Q: What does r2SCAN+rVV10//rev-vdW-DF2 give for the reaction Ta(N(CH3)2)3(NH)* → Ta(N(CH3)2)2(NH)* + N(CH3)2* on N-terminated ε-TaN(10-11) (remark: the same calculation in rev-vdW-DF2 missed its lab check; no saddle was found on the path)?
A: The ΔE_max of the proposed path vs. adsorbed reactant is 0.45 eV.

Task: estimate the rev-vdW-DF2 result for the elementary reaction Ti(CH3C(CH2)CH3)F3* → TiF3* + CH3C(CH2)CH3* on the Al termination of Al3Ti(110) (remark: this method missed its lab check; no saddle was found on the path).
Answer: ΔE_max of the proposed path vs. adsorbed reactant 0.68 eV

Q: What does r2SCAN+rVV10//rev-vdW-DF2 give for breakdown of Ir(PF3)3 already adsorbed on iridium (111) into Ir(PF3)2* and PF3* (remark: the same calculation in rev-vdW-DF2 missed its lab check; no saddle, as the path falls straight to the products)?
A: The ΔE_max of the proposed path vs. adsorbed reactant is 0.07 eV.

Q: What does RPBE//rev-vdW-DF2 give for the reaction Al(CH2CHCH2)(CH3)* → Al(CH3)* + CH2CHCH2* on Al/Ni-terminated NiAl(110) (remark: no saddle was found on the path)?
A: The ΔE_max of the proposed path vs. adsorbed reactant is 0.46 eV.

Q: What does optB88-vdW//rev-vdW-DF2 give for the MoSi2(10-11) surface reaction SiH2* → SiH* + H* (hexagonal crystal structure, Si-terminated slab) (remark: the same calculation in rev-vdW-DF2 missed its lab check; no saddle was found on the path)?
A: The ΔE_max of the proposed path vs. adsorbed reactant is 0.02 eV.

Q: What does rev-vdW-DF2 give for breakdown of Mo(C2H5)Br3 already adsorbed on molybdenum (110) into MoBr3* and C2H5* (remark: this method missed its lab check; a lower path, on which other bonds change too, may exist; no saddle was found on the path; a reactant or product has no intact minimum; further bonds break past the saddle)?
A: The ΔE_max of the proposed path vs. adsorbed reactant is 0.44 eV.

Q: What does r2SCAN+rVV10//rev-vdW-DF2 give for the reaction Cu(CF3C(O)CC(CF3)O)(vtms)* → Cu(vtms)* + CF3C(O)CC(CF3)O* on Cu(111) (vtms: vinyltrimethylsilane, SiC5H12) (remark: the same calculation in rev-vdW-DF2 missed its lab check; no saddle was found on the path; the top lies below the separated reactants or products)?
A: The ΔE_max of the proposed path vs. adsorbed reactant is 0.07 eV.

Task: estimate the optB88-vdW//rev-vdW-DF2 result for breakdown of Al(C2H5)3I already adsorbed on Al/Sc-terminated Al3Sc(111) into Al(C2H5)2I* and C2H5* (remark: the same calculation in rev-vdW-DF2 missed its lab check; no saddle, as the path falls straight to the products).
Answer: ΔE_max of the proposed path vs. adsorbed reactant 0.49 eV

Task: estimate the r2SCAN+rVV10//rev-vdW-DF2 result for the reaction Ni(dmap)* → Ni* + dmap* on Ni(111) (dmap: 1-dimethylamino-2-propoxide) (remark: the same calculation in rev-vdW-DF2 missed its lab check; close to its periodic image, so may depend on the cell's size; no saddle, as the path falls straight to the products).
Answer: ΔE_max of the proposed path vs. adsorbed reactant 0.61 eV

Q: What does rev-vdW-DF2 give for the reaction HCO* → CO* + H* on Ru(0001) (remark: this method missed its lab check; no saddle, as the path falls straight to the products)?
A: The ΔE_max of the proposed path vs. adsorbed reactant is 0.03 eV.

Task: estimate the optB88-vdW//rev-vdW-DF2 result for *SiHI2 → *SiHI + *I on NbSi2(10-12) (Si-terminated) (remark: the same calculation in rev-vdW-DF2 missed its lab check; no saddle, as the path falls straight to the products).
Answer: ΔE_max of the proposed path vs. adsorbed reactant 0.10 eV

Task: estimate the r2SCAN+rVV10//rev-vdW-DF2 result for the reaction AlH(CH3)2F* → Al(CH3)2F* + H* on Al-terminated Al3Ta(110) (remark: the same calculation in rev-vdW-DF2 missed its lab check; an earlier saddle may be higher; no saddle was found on the path; the top lies below the separated reactants or products).
Answer: ΔE_max of the proposed path vs. adsorbed reactant 0.03 eV

Task: estimate the RPBE//rev-vdW-DF2 result for the dissociation of adsorbed SiFCH3 into adsorbed SiCH3 and adsorbed F on the Ru/Si-terminated (110) surface of CsCl-type RuSi (remark: no saddle, and the path may rise further).
Answer: ΔE_max of the proposed path vs. adsorbed reactant 0.66 eV

Task: estimate the r2SCAN+rVV10//rev-vdW-DF2 result for IrH(PF3)4* → IrH(PF3)3* + PF3* over the Si-terminated (011) facet of IrSi (b < a < c) (remark: the same calculation in rev-vdW-DF2 missed its lab check; no saddle, as the path falls straight to the products).
Answer: ΔE_max of the proposed path vs. adsorbed reactant 0.38 eV and top of the proposed energy profile, with the gas-phase reactant as the zero of energy -0.87 eV

Task: estimate the RPBE//rev-vdW-DF2 result for the dissociation of adsorbed Cu(CH3NC(CH3)NCH2) into adsorbed Cu and adsorbed CH3NC(CH3)NCH2 on Al-terminated θ-CuAl2(001) (remark: no saddle, as the path falls straight to the products).
Answer: ΔE_max of the proposed path vs. adsorbed reactant 0.46 eV

Task: estimate the rev-vdW-DF2 result for SiFI3* dissociation to SiFI2* + I* on Si-terminated RhSi(011), a MnP-type structure indexed with b < a < c (remark: this method missed its lab check; no saddle, as the path falls straight to the products; the top lies below the separated reactants or products).
Answer: ΔE_max of the proposed path vs. adsorbed reactant -0.07 eV and top of the proposed energy profile, with the gas-phase reactant as the zero of energy -0.95 eV